r²SCAN+rVV10 gives In<sub>3</sub>Te<sub>4</sub> (space group R-3m) a ΔE<sub>f</sub> of -0.35 eV per atom. HSE predicts that Cd<sub>2</sub>Sn<sub>2</sub>Sb<sub>3</sub>P (space group C2) has a ΔE<sub>f</sub> of -0.09 eV per atom. HSE gives Ba<sub>2</sub>Bi<sub>2</sub>O<sub>5</sub> (space group P2<sub>1</sub>/c) a ΔE<sub>f</sub> of -1.90 eV per atom. r²SCAN predicts that CaYO2(O2) (space group Cm) has a ΔE<sub>f</sub> of -2.59 eV per atom. r²SCAN predicts that NaCaPt2Ge (space group C2) has a ΔE<sub>f</sub> of -0.80 eV per atom. HSE06+D3 gives Bi<sub>3</sub>ScS<sub>6</sub> (space group R-3) a ΔE<sub>f</sub> of -0.80 eV per atom. r²SCAN gives Fe<sub>5</sub>Ga<sub>2</sub>Ge (space group I4/mmm) a ΔE<sub>f</sub> of -0.06 eV per atom. r²SCAN gives KGdPdO3 (space group C2/m) a ΔE<sub>f</sub> of -2.18 eV per atom.